Simulation summary

r2SCAN meta-GGA predicts that titanium replacing vanadium (Ti(V)) (6-fold site) in tetragonal V3B2 (P4/mbm) (1 in 18) has a near-Fermi-level density of states (DOS, window half-width ≈ 0.4 eV) of 0.408 states/eV per atom.

GFN1-xTB (tight binding) gives Ga substituting for Ge (site 5 of 7) in Ge7C (P3m1) (14.3% Ga) a near-Fermi-level density of states (DOS, window half-width ≈ 0.4 eV) of 0.238 states/eV per atom.

DFT (PBE) gives hexagonal WN (P-6m2) a near-Fermi-level density of states (DOS, window half-width ≈ 0.4 eV) of 0.528 states/eV per atom.

DFT (PBE) predicts that a neutral Br-on-P antisite in RbTiPBr2 (P-6m2) (35-atom cell) has a near-Fermi-level density of states (DOS, window half-width ≈ 0.4 eV) of 0.288 states/eV per atom.

GFN1-xTB (tight binding) predicts that aluminum replacing germanium (AlGe) in rhombohedral GeSi7 (R3) (1 in 4) has a near-Fermi-level density of states (DOS, window half-width ≈ 0.4 eV) of 0.291 states/eV per atom.

LAK gives monoclinic HfTi2Nb3C6 (C2/m) a near-Fermi-level density of states (DOS, window half-width ≈ 0.4 eV) of 0.275 states/eV per atom.

r²SCAN+SOC gives rhombohedral Sn4C3Ge (R3m) a near-Fermi-level density of states (DOS, window half-width ≈ 0.4 eV) of 0.128 states/eV per atom.

DFT (PBE) predicts that gallium replacing silicon (GaSi) (8-fold site) in monoclinic Pt3PdGe2Si2 (Pm) (1 in 8) has a near-Fermi-level density of states (DOS, window half-width ≈ 0.4 eV) of 0.254 states/eV per atom.

r2SCAN meta-GGA gives zirconium replacing lanthanum (ZrLa) in trigonal La2Pd5Au5 (P-3m1) (1 in 6) a near-Fermi-level density of states (DOS, window half-width ≈ 0.4 eV) of 0.395 states/eV per atom.

PBE+D3(BJ) gives a neutral Se vacancy (site 5 of 6) in HfTaSe3Te (Pm) (24-atom cell) a near-Fermi-level density of states (DOS, window half-width ≈ 0.4 eV) of 0.449 states/eV per atom.

DFT-LDA gives a neutral O interstitial in ZrCl3 (P63/mcm) (24-atom cell) (remark: doubtful: the average over energy may be far from the value at the Fermi level itself, and can even change the other way) a near-Fermi-level density of states (DOS, window half-width ≈ 0.4 eV) of 0.116 states/eV per atom.

rSCAN gives alpha-Ta2C (P-3m1) a near-Fermi-level density of states (DOS, window half-width ≈ 0.4 eV) of 0.234 states/eV per atom.

DFT (PBE) predicts that R8 Ge (under +2.4% of biaxial strain in the (0001) plane) has a near-Fermi-level density of states (DOS, window half-width ≈ 0.4 eV) of 0.201 states/eV per atom.

r2SCAN meta-GGA gives Ag substituting for Pt in MnPtPd2Ni4 (P4mm) (1 in 4) a near-Fermi-level density of states (DOS, window half-width ≈ 0.4 eV) of 0.867 states/eV per atom, a spin polarisation in the vicinity of the Fermi level of -56.81 %, a total magnetic moment per cell of 31.2 Bohr magnetons and a maximum spin magnetic moment on a single atom of 3.800 Bohr magnetons.

DFT (PBE) predicts that orthorhombic Fe2TiO5 (Cmcm) (remark: not the ground state; doubtful) has a near-Fermi-level density of states (DOS, window half-width ≈ 0.4 eV) of 0.299 states/eV per atom.

DFT-LDA gives a two-dimensional (2D) nanosheet of NbSe2 (under -0.75% of biaxial strain in its plane) (remark: doubtful) a near-Fermi-level density of states (DOS, window half-width ≈ 0.4 eV) of 0.711 states/eV per atom.

DFT (PBEsol) predicts that NiCu (P-6m2) has a near-Fermi-level density of states (DOS, window half-width ≈ 0.4 eV) of 1.188 states/eV per atom and a spin polarisation in the vicinity of the Fermi level of -13.02 %.

r²SCAN+D3(BJ)-ATM predicts that Pt2S2SeTe (Pm) has a near-Fermi-level density of states (DOS, window half-width ≈ 0.4 eV) of 0.210 states/eV per atom.

WC gives NbMoAl10 (P312) a near-Fermi-level density of states (DOS, window half-width ≈ 0.4 eV) of 0.422 states/eV per atom.

TPSS predicts that a neutral As vacancy in PdAs2 (I4/mmm) (27-atom cell) has a near-Fermi-level density of states (DOS, window half-width ≈ 0.4 eV) of 0.367 states/eV per atom.

DFT (PBEsol) gives Ca substituting for Ag (site 1 of 2) in Ag2Cu3Se4 (P-43m) (1 in 8) a near-Fermi-level density of states (DOS, window half-width ≈ 0.4 eV) of 0.638 states/eV per atom.

revPBE gives palladium replacing nickel (PdNi) (site 1 of 2) in tetragonal PtNi3Si8 (P4/mmm) (1 in 6) a near-Fermi-level density of states (DOS, window half-width ≈ 0.4 eV) of 0.302 states/eV per atom.

DFT (PBE) gives rhombohedral InMnH3 (R3m) a near-Fermi-level density of states (DOS, window half-width ≈ 0.4 eV) of 0.300 states/eV per atom, a spin polarisation in the vicinity of the Fermi level of -8.01 % and a maximum spin magnetic moment on a single atom of 1.103 Bohr magnetons.

DFT-LDA predicts that a two-dimensional (2D) nanosheet of CrSe2 has a near-Fermi-level density of states (DOS, window half-width ≈ 0.4 eV) of 0.746 states/eV per atom, a spin polarisation in the vicinity of the Fermi level of 78.32 % and a maximum spin magnetic moment on a single atom of 2.403 Bohr magnetons.

r2SCAN meta-GGA gives tetragonal CsSeO4 (I41/amd) (remark: doubtful) a near-Fermi-level density of states (DOS, window half-width ≈ 0.4 eV) of 0.810 states/eV per atom.

DFT (PBEsol) predicts that orthorhombic La2Pt3AuSn4 (Amm2) has a near-Fermi-level density of states (DOS, window half-width ≈ 0.4 eV) of 0.504 states/eV per atom.

DFT-LDA gives trigonal SnSi3Ge4 (P3m1) a near-Fermi-level density of states (DOS, window half-width ≈ 0.4 eV) of 0.081 states/eV per atom.

DFT (PBEsol) predicts that α-WB has a near-Fermi-level density of states (DOS, window half-width ≈ 0.4 eV) of 0.309 states/eV per atom.

DFT-LDA gives tetragonal GaSn (I-4m2) a near-Fermi-level density of states (DOS, window half-width ≈ 0.4 eV) of 0.507 states/eV per atom.

r2SCAN meta-GGA gives a neutral carbon-on-silicon antisite defect (CSi) in hexagonal NbSiC2 (P63mc) (32-atom cell) a near-Fermi-level density of states (DOS, window half-width ≈ 0.4 eV) of 0.362 states/eV per atom.

DFT (PBEsol) gives monoclinic TaWO3 (Cm) a near-Fermi-level density of states (DOS, window half-width ≈ 0.4 eV) of 0.313 states/eV per atom.

r2SCAN meta-GGA gives a neutral tellurium interstitial (Te(i)) in tetragonal Bi2O2Te (I4/mmm) (25-atom cell) a near-Fermi-level density of states (DOS, window half-width ≈ 0.4 eV) of 0.028 states/eV per atom.